{"formula": "TaRu3", "sg": "Pm-3m", "case": "(111) face, 6.7-Å-thick slab", "xc": "DFT-PBE", "electronic density of states near the Fermi level (within about 0.2 eV) [states/eV per atom]": 1.196}
{"formula": "MnAu4", "sg": "I4/m", "case": "(110) face, 13.7-Å-thick slab", "xc": "DFT-PBEsol", "electronic density of states near the Fermi level (within about 0.2 eV) [states/eV per atom]": 0.382, "spin polarisation near the Fermi level [%]": -24.96}
{"formula": "YB4", "sg": "P4/mbm", "case": "(100) surface, 7.1 Å film", "xc": "DFT-r2SCAN", "remark": "doubtful", "electronic density of states near the Fermi level (within about 0.2 eV) [states/eV per atom]": 0.183}
{"formula": "WAs2", "sg": "C2/m", "case": "(100) surface, 16.0 Å film", "xc": "WC", "electronic density of states near the Fermi level (within about 0.2 eV) [states/eV per atom]": 0.582}
{"formula": "TiSi2", "case": "(001) film, about 9 Å thick, with Zr for the outermost Ti", "xc": "DFT-PBE", "electronic density of states near the Fermi level (within about 0.2 eV) [states/eV per atom]": 0.617}
{"formula": "FeNi2", "sg": "I4/mmm", "case": "(100) face, 3.8-Å-thick slab", "xc": "DFT-r2SCAN", "electronic density of states near the Fermi level (within about 0.2 eV) [states/eV per atom]": 0.898, "spin polarisation near the Fermi level [%]": -66.09, "largest local spin magnetic moment μ_spin [μB]": 3.134}
{"formula": "gamma-CuTi-type ZrAg", "case": "(001) face, 6.5-Å-thick slab", "xc": "DFT (LDA)", "electronic density of states near the Fermi level (within about 0.2 eV) [states/eV per atom]": 2.065}
{"formula": "B2 YRh", "sg": "Pm-3m", "case": "(110) surface, 4.8 Å film", "xc": "DFT-PBE", "electronic density of states near the Fermi level (within about 0.2 eV) [states/eV per atom]": 0.570}
{"formula": "AgAl4", "sg": "C2/m", "case": "(100) face, 4.1-Å-thick slab", "xc": "DFT (LDA)", "electronic density of states near the Fermi level (within about 0.2 eV) [states/eV per atom]": 0.388}
{"formula": "Ni2AuAg", "sg": "C2/m", "case": "(010) face, 8.3-Å-thick slab", "xc": "DFT-PBE", "electronic density of states near the Fermi level (within about 0.2 eV) [states/eV per atom]": 1.131, "spin polarisation near the Fermi level [%]": -65.30, "largest local spin magnetic moment μ_spin [μB]": 0.649}
{"formula": "Fe2Co5", "sg": "C2/m", "case": "(100) face, 11.8-Å-thick slab", "xc": "DFT (LDA)", "electronic density of states near the Fermi level (within about 0.2 eV) [states/eV per atom]": 1.214, "spin polarisation near the Fermi level [%]": -71.91, "largest local spin magnetic moment μ_spin [μB]": 2.950}
{"formula": "hexagonal close-packed Ru", "case": "(10-10) face, 7.0-Å-thick slab", "xc": "optB88-vdW", "electronic density of states near the Fermi level (within about 0.2 eV) [states/eV per atom]": 1.491}
{"formula": "FeB-type TiB", "case": "(001) face, 6.8-Å-thick slab", "xc": "DFT-PBEsol", "electronic density of states near the Fermi level (within about 0.2 eV) [states/eV per atom]": 0.803}
{"formula": "TiNbO4", "sg": "Cmmm", "case": "(010) face, 6.8-Å-thick slab", "xc": "vdW-DF-C09", "electronic density of states near the Fermi level (within about 0.2 eV) [states/eV per atom]": 0.691}
{"formula": "body-centered cubic Nb", "case": "(111) face, 4.8-Å-thick slab", "xc": "DFT-PBE", "electronic density of states near the Fermi level (within about 0.2 eV) [states/eV per atom]": 0.928}
{"formula": "Ni6SiSe2", "sg": "I4mm", "xc": "DFT-PBE", "electronic density of states near the Fermi level (within about 0.2 eV) [states/eV per atom]": 0.577}